Relaxed structures from a DFT study of these cases:
- Mo(CO)6 adsorbed on a full inhibitor layer of octylphosphonic acid (bound by OctPO3H2 → PC8H18O3* + ½ H2; 5.9 per nm²) on bare Mo(110)
- the reaction [C8H18O3P]* + Mo(CO)6 → [C8H18O3P]Mo(CO)5* + CO at a full inhibitor layer of octylphosphonic acid (bound by OctPO3H2 → PC8H18O3* + ½ H2; 5.9 per nm²) on bare Mo(110)
- the reaction Mo(CO)6 → Mo(CO)5* + CO* at a full inhibitor layer of octylphosphonic acid (bound by OctPO3H2 → PC8H18O3* + ½ H2; 5.9 per nm²) on bare Mo(110)
- Mo(CO)6 adsorbed on a full inhibitor layer of octylphosphonic acid (bound by OctPO3H2 → PC8H18O3* + ½ H2; 5.9 per nm²), less one molecule per cell, on bare Mo(110)
- the reaction Mo(CO)6 → Mo(CO)5* + CO* at a full inhibitor layer of octylphosphonic acid (bound by OctPO3H2 → PC8H18O3* + ½ H2; 5.9 per nm²), less one molecule per cell, on bare Mo(110)
- the reaction [C8H18O3P]* + Mo(CO)6 → [C8H18O3P]Mo(CO)5* + CO at a full inhibitor layer of octylphosphonic acid (bound by OctPO3H2 → PC8H18O3* + ½ H2; 5.9 per nm²), less one molecule per cell, on bare Mo(110)

They can include metastable forms and reference structures, such as a clean host or a free molecule. Learned potentials proposed many of the starting structures, and made any amorphous part.

A slab (C78H162Mo89O33P9), relaxed in r2SCAN+rVV10 with the first 44 atoms held:
371
Lattice="12.9631 0 0 -6.1003 11.8623 0 0 0 37.5" pbc="T T F"
Mo 6.482 0 6
Mo 9.15 0.539 6
Mo 11.819 1.078 6
Mo 1.525 1.618 6
Mo 4.194 2.157 6
Mo 6.863 2.696 6
Mo 9.532 3.235 6
Mo -0.762 3.774 6
Mo 1.906 4.314 6
Mo 4.575 4.853 6
Mo 7.244 5.392 6
Mo -3.05 5.931 6
Mo -0.381 6.47 6
Mo 2.288 7.01 6
Mo 4.957 7.549 6
Mo 7.625 8.088 6
Mo -2.669 8.627 6
Mo 0 9.166 6
Mo 2.669 9.706 6
Mo 5.338 10.245 6
Mo -4.957 10.784 6
Mo -2.288 11.323 6
Mo 0 0 8.223
Mo 2.669 0.539 8.223
Mo 5.338 1.078 8.223
Mo 8.007 1.618 8.223
Mo 10.676 2.157 8.223
Mo 0.381 2.696 8.223
Mo 3.05 3.235 8.223
Mo 5.719 3.774 8.223
Mo 8.388 4.314 8.223
Mo -1.906 4.853 8.223
Mo 0.763 5.392 8.223
Mo 3.431 5.931 8.223
Mo 6.1 6.47 8.223
Mo 8.769 7.01 8.223
Mo -1.525 7.549 8.223
Mo 1.144 8.088 8.223
Mo 3.813 8.627 8.223
Mo 6.482 9.166 8.223
Mo -3.813 9.706 8.223
Mo -1.144 10.245 8.223
Mo 1.525 10.784 8.223
Mo 4.194 11.323 8.223
Mo -0.759 3.767 10.44
Mo 4.562 4.849 10.441
Mo 7.248 5.377 10.421
Mo 2.285 7.004 10.448
Mo 7.632 8.097 10.448
Mo 2.669 9.722 10.44
Mo 6.485 0 10.451
Mo 9.154 0.543 10.467
Mo 11.817 1.076 10.461
Mo 1.521 1.614 10.451
Mo 4.188 2.152 10.453
Mo 6.852 2.687 10.469
Mo 9.528 3.231 10.451
Mo 1.912 4.32 10.479
Mo -3.038 5.941 10.46
Mo -0.377 6.475 10.455
Mo 4.955 7.555 10.456
Mo -2.663 8.621 10.454
Mo -0.008 9.166 10.471
Mo 5.349 10.245 10.451
Mo -4.963 10.779 10.481
Mo -2.29 11.326 10.453
Mo 6.087 6.453 12.496
Mo 3.823 8.631 12.54
Mo 5.315 1.059 12.614
Mo 7.984 1.651 12.61
Mo 10.685 2.185 12.623
Mo 0.375 2.662 12.619
Mo 3.014 3.284 12.58
Mo 5.702 3.782 12.604
Mo 8.399 4.293 12.587
Mo -1.941 4.876 12.551
Mo 0.76 5.389 12.605
Mo 8.774 6.989 12.581
Mo 1.147 8.093 12.574
Mo -3.791 9.687 12.591
Mo -1.107 10.201 12.584
Mo 1.516 10.844 12.635
Mo 4.2 11.323 12.619
Mo 6.893 11.792 12.598
Mo 2.659 0.583 12.65
Mo 3.447 5.975 12.732
Mo -1.521 7.546 12.745
Mo 6.469 9.144 12.744
O 6.181 7.573 14.393
O 8.185 3.232 14.511
O 3.206 4.626 14.482
O -1.846 6.077 14.462
O 3.718 7.46 14.522
O -1.204 8.851 14.615
O 6.796 10.372 14.619
O 5.212 0.872 14.743
O 0.253 2.252 14.746
O 1.251 8.421 14.743
O 1.641 11.479 14.723
O 2.706 0.898 14.792
O 10.726 2.468 14.822
O 5.765 3.744 14.811
O 0.8 5.195 14.834
O 8.689 6.556 14.795
O -3.72 9.856 14.756
O 4.155 11.351 14.773
H 5.255 5.047 15.34
P 5.008 7.284 15.347
H 10.034 3.818 15.392
H 11.331 0.048 15.539
H 6.344 1.278 15.548
H 1.413 2.673 15.539
P 7.042 3.288 15.533
P 2.081 4.704 15.524
P -3.001 6.043 15.478
H 7.97 7.758 15.55
P -0.051 8.452 15.546
H 2.297 9.081 15.47
P -5.029 9.926 15.545
H -2.604 10.421 15.524
P 3.963 0.646 15.602
P -0.991 2.099 15.623
H 0.069 6.286 15.566
P 2.862 11.168 15.577
O 5.123 5.861 15.939
O 9.875 4.587 16.018
O 2.805 9.71 16.104
O -2.096 11.051 16.145
O 11.891 0.648 16.159
O 6.893 1.881 16.167
O 1.94 3.293 16.155
O -0.227 7.043 16.18
O 7.729 8.513 16.169
H 2.717 6.666 16.744
H 5.34 9.241 16.679
H 1.453 0.048 16.807
H 7.574 5.277 16.781
H -2.541 7.949 16.842
H 0.335 10.457 16.78
H 9.347 1.268 16.851
H 4.386 2.608 16.869
H -0.515 4.048 16.906
C 5.006 8.224 16.891
C 7.218 4.278 17.029
C 2.316 5.689 17.009
C -2.889 6.935 17.047
C 0.006 9.451 17.043
C 9.02 0.256 17.099
C 4.038 1.604 17.121
C -0.885 3.048 17.144
C -4.983 10.902 17.053
H 3.958 8.324 17.167
H 6.175 4.411 17.336
H 1.286 5.88 17.326
H 9.023 7.055 17.33
H -1.036 9.565 17.347
H 6.931 11.013 17.339
H 7.983 0.353 17.424
H 3.002 1.725 17.444
H 11.042 3.182 17.468
H 6.794 7.395 17.822
H 4.108 4.906 17.943
H 1.841 8.706 17.939
H -3.162 10.132 17.946
H 4.784 11.379 17.933
H 5.883 0.821 17.957
H 0.941 2.235 17.985
H 9.026 3.527 17.956
H -1.114 6.107 17.98
C 5.755 7.603 18.075
C 7.971 3.664 18.203
C 3.05 5.044 18.181
C -2.158 6.298 18.226
C 0.797 8.867 18.215
C -4.207 10.292 18.22
C 3.746 11.525 18.239
C 4.85 0.997 18.265
C -0.095 2.409 18.284
H 5.3 6.644 18.33
H 7.566 2.671 18.42
H 2.637 4.048 18.367
H 4.433 0.022 18.534
H -0.524 1.432 18.523
H -2.61 5.329 18.454
H 0.386 7.888 18.48
H -4.623 9.31 18.461
H 3.353 10.539 18.502
H 6.105 9.509 19.024
H 2.197 0.328 19.197
H 10.167 1.575 19.178
H 5.225 2.902 19.194
H 8.194 5.56 19.205
H 3.252 6.915 19.233
H -1.853 8.195 19.203
H 1.1 10.784 19.157
H 0.274 4.291 19.257
C 5.708 8.521 19.292
C 7.841 4.547 19.439
C 2.9 5.896 19.435
C 0.732 9.786 19.43
C -4.272 11.188 19.45
C 9.802 0.578 19.457
C 4.833 1.917 19.478
C -0.126 3.302 19.516
C -2.23 7.196 19.457
H 4.663 8.694 19.582
H 6.778 4.658 19.692
H 1.833 5.997 19.676
H -3.28 7.344 19.743
H -0.317 9.93 19.722
H -5.321 11.325 19.745
H 8.756 0.723 19.76
H 3.792 2.091 19.784
H -1.171 3.474 19.809
H 7.534 7.846 20.206
H 2.575 9.144 20.334
H -2.431 10.515 20.334
H 5.552 11.804 20.348
H 6.674 1.258 20.372
H 1.697 2.609 20.42
H 9.656 3.901 20.392
H 4.699 5.217 20.396
H -0.399 6.526 20.364
C 6.48 7.978 20.487
C 10.601 0.061 20.643
C 8.595 4.017 20.649
C 3.637 5.341 20.644
C -1.452 6.656 20.649
C 1.522 9.265 20.622
C -3.481 10.643 20.629
C 5.622 1.381 20.662
C 0.643 2.741 20.7
H 6.113 6.976 20.742
H 5.264 0.375 20.916
H 0.27 1.737 20.941
H 8.237 3.01 20.895
H 3.266 4.335 20.876
H -1.816 5.654 20.905
H 1.17 8.259 20.885
H -3.842 9.638 20.881
H 4.151 10.919 20.911
H 6.739 9.886 21.447
H 2.893 0.681 21.601
H 10.859 1.977 21.59
H 5.878 3.285 21.634
H 8.803 5.931 21.607
H 3.837 7.248 21.613
H -1.194 8.565 21.608
H 1.774 11.178 21.575
H 0.895 4.64 21.676
C 6.396 8.878 21.712
C 1.436 10.169 21.843
C 10.516 0.97 21.861
C 5.535 2.275 21.891
C 0.551 3.629 21.932
C 8.468 4.919 21.869
C 3.506 6.233 21.87
C -1.537 7.557 21.873
C -3.555 11.535 21.86
H 5.344 8.993 22.006
H 7.408 5.019 22.137
H 2.445 6.328 22.138
H 0.383 10.279 22.137
H 9.463 1.084 22.152
H 4.482 2.385 22.182
H -0.504 3.74 22.216
H -2.589 7.671 22.165
H -4.606 11.652 22.156
H 8.249 8.256 22.605
H 3.294 9.568 22.744
H 12.37 0.368 22.767
H 7.39 1.667 22.793
H 2.399 3.018 22.844
H 10.308 4.319 22.806
H 5.35 5.646 22.807
H 0.317 6.946 22.778
H -1.697 10.93 22.757
C 7.199 8.375 22.902
C 2.239 9.667 23.034
C -2.754 11.011 23.042
C 11.314 0.465 23.053
C 6.332 1.752 23.077
C 1.341 3.113 23.124
C 9.25 4.428 23.079
C 4.29 5.742 23.078
C -0.738 7.05 23.066
H 6.855 7.373 23.188
H 6.007 0.732 23.314
H 3.961 4.731 23.349
H -1.073 6.04 23.333
H 1.909 8.655 23.299
H -3.075 9.99 23.279
H 4.882 11.313 23.311
H 1.008 2.098 23.375
H 8.91 3.422 23.356
H 7.425 10.313 23.793
H 3.523 1.047 24.028
H 11.523 2.376 24.01
H 9.462 6.36 23.987
H 4.452 7.678 23.989
H -0.525 8.971 23.999
H 2.446 11.586 23.972
H 6.525 3.644 24.082
H 1.529 5.024 24.082
C 7.124 9.307 24.104
C 3.226 0.024 24.283
C 11.205 1.362 24.278
C 6.216 2.62 24.323
C 9.137 5.356 24.281
C 4.159 6.664 24.282
C -0.838 7.96 24.283
C 2.137 10.573 24.253
C 1.222 4.007 24.35
H 6.082 9.395 24.433
H 1.085 10.655 24.55
H 2.171 0.084 24.575
H 10.151 1.447 24.567
H 5.161 2.687 24.614
H 0.167 4.081 24.639
H 8.082 5.453 24.564
H 3.103 6.731 24.569
H -1.889 8.046 24.582
H -3.935 8.719 24.955
H 0.113 0.775 25.2
H 8.096 2.041 25.23
H -1.966 4.752 25.215
H 6.049 6.174 25.217
H 1.04 7.382 25.196
H 4.021 10.005 25.166
H -0.989 11.323 25.189
H 3.101 3.446 25.272
C 7.991 8.858 25.268
C 2.965 10.093 25.436
C 12.019 0.861 25.463
C 7.036 2.093 25.491
C 2.043 3.517 25.535
C 9.945 4.885 25.482
C 4.988 6.216 25.475
C -0.014 7.481 25.469
C -2.047 11.386 25.457
H 7.645 7.905 25.679
H 6.721 1.084 25.768
H 4.697 5.217 25.811
H -0.355 6.503 25.817
H 2.635 9.11 25.779
H -2.362 10.388 25.77
H 5.58 11.737 25.787
H 1.718 2.524 25.855
H 9.576 3.926 25.855
H 7.987 9.595 26.074
H 3.97 0.189 26.32
H 11.944 1.538 26.317
H 9.902 5.604 26.304
H 4.877 6.9 26.32
H -0.079 8.175 26.308
H 2.898 10.783 26.281
H 6.941 2.73 26.37
H 1.957 4.191 26.39
O 7.193 5.034 27.555
O -2.754 8.347 27.644
O 5.646 9.342 27.648
C 7.35 5.954 28.215
C -3.68 8.097 28.265
C 6.379 8.717 28.263
Mo 7.657 7.59 29.413
C 8.891 6.462 30.607
C 6.054 7.046 30.579
C 7.996 9.225 30.613
O 5.165 6.735 31.224
O 9.576 5.832 31.268
O -4.779 10.137 31.273

A slab (C78H162Mo89O33P9), relaxed in r2SCAN+rVV10 with the first 44 atoms held:
371
Lattice="12.9631 0 0 -6.1003 11.8623 0 0 0 37.5" pbc="T T F"
Mo 6.482 0 6
Mo 9.15 0.539 6
Mo 11.819 1.078 6
Mo 1.525 1.618 6
Mo 4.194 2.157 6
Mo 6.863 2.696 6
Mo 9.532 3.235 6
Mo -0.762 3.774 6
Mo 1.906 4.314 6
Mo 4.575 4.853 6
Mo 7.244 5.392 6
Mo -3.05 5.931 6
Mo -0.381 6.47 6
Mo 2.288 7.01 6
Mo 4.957 7.549 6
Mo 7.625 8.088 6
Mo -2.669 8.627 6
Mo 0 9.166 6
Mo 2.669 9.706 6
Mo 5.338 10.245 6
Mo -4.957 10.784 6
Mo -2.288 11.323 6
Mo 0 0 8.223
Mo 2.669 0.539 8.223
Mo 5.338 1.078 8.223
Mo 8.007 1.618 8.223
Mo 10.676 2.157 8.223
Mo 0.381 2.696 8.223
Mo 3.05 3.235 8.223
Mo 5.719 3.774 8.223
Mo 8.388 4.314 8.223
Mo -1.906 4.853 8.223
Mo 0.763 5.392 8.223
Mo 3.431 5.931 8.223
Mo 6.1 6.47 8.223
Mo 8.769 7.01 8.223
Mo -1.525 7.549 8.223
Mo 1.144 8.088 8.223
Mo 3.813 8.627 8.223
Mo 6.482 9.166 8.223
Mo -3.813 9.706 8.223
Mo -1.144 10.245 8.223
Mo 1.525 10.784 8.223
Mo 4.194 11.323 8.223
Mo 6.484 0 10.45
Mo 9.529 3.232 10.45
Mo -0.759 3.766 10.439
Mo 4.562 4.849 10.441
Mo 7.247 5.378 10.421
Mo 2.286 7.004 10.448
Mo 7.632 8.097 10.449
Mo 2.669 9.721 10.441
Mo 9.154 0.542 10.466
Mo 11.816 1.074 10.462
Mo 1.521 1.613 10.452
Mo 4.187 2.152 10.453
Mo 6.853 2.687 10.468
Mo 1.913 4.32 10.48
Mo -3.037 5.942 10.459
Mo -0.377 6.475 10.456
Mo 4.955 7.554 10.456
Mo -2.662 8.622 10.453
Mo -0.007 9.166 10.472
Mo 5.348 10.244 10.453
Mo -4.963 10.779 10.482
Mo -2.29 11.326 10.453
Mo -1.94 4.875 12.55
Mo 6.086 6.453 12.499
Mo 3.823 8.628 12.543
Mo 2.658 0.582 12.65
Mo 5.317 1.057 12.613
Mo 7.981 1.655 12.603
Mo 10.685 2.185 12.624
Mo 0.375 2.662 12.62
Mo 3.015 3.282 12.581
Mo 5.702 3.782 12.603
Mo 8.4 4.296 12.586
Mo 0.761 5.387 12.605
Mo 8.775 6.989 12.579
Mo 1.15 8.092 12.574
Mo -3.79 9.687 12.591
Mo -1.107 10.2 12.583
Mo 1.518 10.845 12.638
Mo 4.196 11.322 12.621
Mo 6.892 11.792 12.599
Mo 3.449 5.974 12.735
Mo -1.523 7.544 12.744
Mo 6.468 9.145 12.745
O 6.184 7.571 14.398
O 8.184 3.224 14.503
O 3.208 4.624 14.484
O -1.846 6.072 14.46
O 3.722 7.455 14.531
O -1.203 8.848 14.61
O 6.794 10.371 14.623
O 5.212 0.865 14.74
O 0.252 2.244 14.748
O 1.252 8.407 14.741
O 1.63 11.44 14.732
O 2.707 0.898 14.792
O 10.725 2.465 14.823
O 5.763 3.732 14.809
O 0.802 5.193 14.835
O 8.688 6.552 14.791
O -3.721 9.856 14.756
O 4.147 11.349 14.774
H 5.256 5.041 15.341
H 10.037 3.81 15.388
P 5.013 7.279 15.354
H 11.323 0.046 15.543
H 6.349 1.263 15.541
H 1.412 2.671 15.541
P 7.042 3.276 15.527
P 2.082 4.701 15.526
P -3.003 6.037 15.474
H 7.969 7.758 15.549
P -0.052 8.445 15.542
H 2.31 9.058 15.471
P -5.029 9.925 15.547
H -2.605 10.42 15.525
P 3.964 0.644 15.602
P -0.993 2.095 15.625
H 0.066 6.281 15.566
P 2.858 11.145 15.58
O 5.13 5.853 15.942
O 9.871 4.58 16.012
O 2.821 9.685 16.102
O -2.098 11.049 16.146
O 11.884 0.645 16.163
O 6.902 1.866 16.158
O 1.939 3.29 16.156
O -0.232 7.038 16.179
O 7.732 8.511 16.171
H 2.718 6.664 16.747
H 5.344 9.23 16.698
H 1.455 0.045 16.812
H 7.572 5.263 16.779
H -2.543 7.941 16.841
H 0.336 10.452 16.772
H 9.335 1.245 16.854
H 4.391 2.606 16.868
H -0.513 4.045 16.904
C 5.016 8.211 16.907
C 7.218 4.263 17.024
C 2.317 5.686 17.012
C -2.891 6.926 17.044
C 0.005 9.446 17.035
C 9.012 0.231 17.102
C 4.041 1.602 17.12
C -0.885 3.047 17.144
C -4.982 10.899 17.057
H 3.968 8.306 17.187
H 6.175 4.393 17.332
H 1.287 5.878 17.328
H 9.021 7.045 17.328
H -1.037 9.561 17.338
H 6.933 11.011 17.343
H 7.975 0.325 17.43
H 3.005 1.724 17.443
H 11.043 3.182 17.469
H 6.811 7.389 17.832
H 9.027 3.512 17.948
H 4.108 4.903 17.948
H 1.837 8.699 17.934
H -3.161 10.128 17.949
H 4.78 11.356 17.929
H 5.885 0.819 17.957
H 0.942 2.234 17.985
H -1.117 6.092 17.972
C 5.772 7.591 18.089
C 7.973 3.648 18.197
C 3.051 5.043 18.186
C -2.159 6.285 18.221
C 0.792 8.86 18.207
C -4.206 10.286 18.223
C 3.743 11.504 18.24
C 4.852 0.993 18.264
C -0.094 2.409 18.284
H 5.322 6.628 18.341
H 7.568 2.654 18.413
H 2.637 4.048 18.373
H -2.614 5.317 18.448
H 4.436 0.017 18.53
H -0.523 1.431 18.524
H 0.381 7.882 18.47
H -4.62 9.303 18.46
H 3.352 10.518 18.508
H 6.116 9.495 19.044
H 1.091 10.777 19.15
H 2.197 0.317 19.21
H 10.172 1.555 19.169
H 5.225 2.895 19.199
H 8.194 5.544 19.198
H 3.259 6.913 19.239
H -1.853 8.181 19.196
H 0.278 4.291 19.259
C 5.723 8.506 19.309
C 7.844 4.53 19.432
C 2.902 5.896 19.441
C 0.723 9.779 19.42
C 9.805 0.561 19.454
C 4.833 1.909 19.48
C -0.123 3.302 19.517
C -2.229 7.182 19.451
C -4.272 11.176 19.457
H 4.677 8.675 19.6
H 6.781 4.64 19.688
H 1.834 6.002 19.678
H -3.278 7.33 19.741
H -0.327 9.921 19.71
H 8.76 0.709 19.76
H 3.791 2.082 19.784
H -1.167 3.474 19.811
H -5.321 11.312 19.752
H 7.55 7.833 20.225
H 2.564 9.135 20.327
H -2.432 10.501 20.34
H 5.557 11.787 20.342
H 6.671 1.244 20.375
H 1.701 2.607 20.417
H 9.663 3.885 20.377
H 4.695 5.21 20.409
H -0.394 6.518 20.355
C 6.497 7.964 20.506
C 10.607 0.046 20.638
C 8.603 4.001 20.639
C -1.447 6.644 20.641
C 1.511 9.258 20.613
C -3.482 10.624 20.635
C 5.619 1.371 20.665
C 0.647 2.736 20.699
C 3.632 5.338 20.653
H 6.131 6.961 20.758
H 5.257 0.368 20.921
H 0.277 1.731 20.933
H 8.246 2.994 20.887
H 3.257 4.332 20.881
H -1.807 5.641 20.898
H 1.157 8.254 20.879
H -3.842 9.617 20.879
H 4.157 10.905 20.91
H 6.758 9.868 21.475
H 2.887 0.656 21.62
H 10.869 1.964 21.581
H 5.881 3.278 21.627
H 8.812 5.915 21.596
H 3.843 7.239 21.631
H -1.202 8.557 21.592
H 1.759 11.177 21.552
H 0.903 4.626 21.696
C 6.41 8.86 21.734
C 1.423 10.169 21.828
C 10.524 0.958 21.854
C 5.534 2.271 21.89
C 0.557 3.613 21.939
C 8.481 4.903 21.859
C 3.5 6.227 21.881
C -1.535 7.547 21.863
C -3.559 11.507 21.872
H 5.357 8.977 22.022
H 9.472 1.075 22.145
H 7.422 5.001 22.133
H 2.439 6.332 22.142
H 0.372 10.279 22.124
H 4.481 2.387 22.178
H -0.498 3.721 22.226
H -2.588 7.653 22.157
H -4.611 11.62 22.168
H 8.256 8.238 22.65
H 3.285 9.567 22.716
H 12.381 0.368 22.763
H 7.383 1.657 22.8
H 2.406 2.99 22.838
H 10.329 4.313 22.786
H 5.328 5.602 22.824
H 0.327 6.966 22.771
H -1.704 10.885 22.762
C 7.2 8.349 22.932
C 11.323 0.454 23.046
C 2.234 9.678 23.016
C 6.326 1.757 23.083
C 1.348 3.074 23.12
C 9.271 4.411 23.063
C 4.27 5.723 23.093
C -0.73 7.054 23.057
C -2.759 10.978 23.053
H 6.857 7.342 23.2
H 5.99 0.745 23.338
H 1.02 2.051 23.343
H 8.94 3.401 23.335
H -1.05 6.04 23.327
H 1.901 8.674 23.303
H -3.09 9.961 23.295
H 4.901 11.298 23.295
H 3.917 4.721 23.367
H 7.427 10.27 23.866
H 2.448 11.618 23.904
H 3.544 1.016 24.03
H 11.505 2.363 24.011
H 6.54 3.667 24.04
H 9.464 6.34 23.984
H 4.499 7.652 24.003
H -0.563 8.986 23.979
H 1.539 4.954 24.149
C 7.1 9.263 24.147
C 2.156 10.61 24.216
C 11.203 1.343 24.275
C 6.217 2.655 24.308
C 9.152 5.33 24.271
C 4.164 6.651 24.296
C -0.85 7.969 24.268
C -2.863 11.859 24.29
C 1.23 3.926 24.376
H 6.046 9.363 24.434
H 1.114 10.69 24.548
H 2.184 0.069 24.587
H 10.147 1.411 24.566
H 5.162 2.745 24.591
H 8.097 5.414 24.555
H 3.109 6.758 24.578
H -1.904 8.03 24.565
H 0.175 3.989 24.669
H -4.002 8.673 25.087
H 4.067 10.036 25.061
H 0.121 0.778 25.187
H 8.082 2.061 25.238
H -1.937 4.777 25.208
H 6.015 6.024 25.23
H 1.049 7.477 25.187
H -0.98 11.277 25.194
H 3.112 3.341 25.276
C 7.904 8.779 25.344
C 3.029 10.164 25.377
C 12.027 0.85 25.456
C 7.024 2.152 25.497
C 2.051 3.384 25.538
C 9.967 4.86 25.467
C 4.965 6.171 25.498
C -0.011 7.517 25.452
C -2.036 11.357 25.464
H 7.552 7.804 25.689
H 6.679 1.167 25.82
H 1.739 2.371 25.799
H 9.637 3.876 25.808
H -0.298 6.518 25.788
H 2.692 9.205 25.782
H -2.365 10.366 25.786
H 5.605 11.719 25.778
H 4.583 5.218 25.872
H 7.832 9.476 26.182
H 3.02 10.896 26.187
H 3.995 0.166 26.323
H 11.948 1.523 26.312
H 6.948 2.831 26.349
H 9.884 5.552 26.308
H 4.932 6.892 26.318
H -0.116 8.2 26.299
H 1.954 4.008 26.426
O 2.216 6.356 27.51
O 0.641 10.629 27.715
O 5.213 9.674 27.791
C 2.353 7.251 28.207
C 1.365 9.992 28.329
C 4.276 9.393 28.383
Mo 2.625 8.84 29.474
C 1.004 8.24 30.586
C 3.838 7.678 30.656
C 2.92 10.441 30.73
O 0.102 7.902 31.199
O 4.511 7.03 31.312
O 3.087 11.329 31.428
